## Zr6NiBi2 in P-62m, (0001) surface, ending in Zr3Ni over Zr3Bi2 and, on the other side, ending in Zr3Bi2 over Zr3Ni
r²SCAN results
average surface energy: 1.67 J m⁻²
isotropic part of the mean tensile surface stress: 1.0 N/m

## Ce₃Tl₅ in Cmcm, No. 63, (110) surface, outermost layer Ce, subsurface 2 Tl and, on the other side, outermost layer 2 Tl, subsurface 2 Ce
r²SCAN results
average surface energy: 0.89 J m⁻²
isotropic part of the mean tensile surface stress: 0.5 N/m

## YMg₁₁Pd in C2/m, No. 12, (021) surface, outermost layer half a layer of Mg, subsurface Mg and Mg₃Pd and, on the other side, outermost layer half a layer of Mg, subsurface YMg₄
r²SCAN results
average surface energy: 0.87 J m⁻²
isotropic part of the mean tensile surface stress: 0.8 N/m

## Rh₂TiAl in I4/mmm, No. 139, (001) surface, outermost layer 2 Rh, subsurface TiAl and, on the other side, outermost layer TiAl, subsurface 2 Rh
r²SCAN results
average surface energy: 2.67 J m⁻²
isotropic part of the mean tensile surface stress: 1.6 N/m